Simulation summary

[DFT-PBEsol] clean Ru(0001), band of the rock of CH3 bonded to C (mixed with the skeletal bend at CH bonded to two C and O; the 4th highest in wavenumber of 4 such; one mode per cell) at the reacting site after the step AlMe2(OiPr) → AlMe(OiPr)* + Me*, 1.0 nm² cell (remark: such values missed their lab check in r2SCAN+rVV10; the product may have lower forms): harmonic wavenumber = 374 cm-1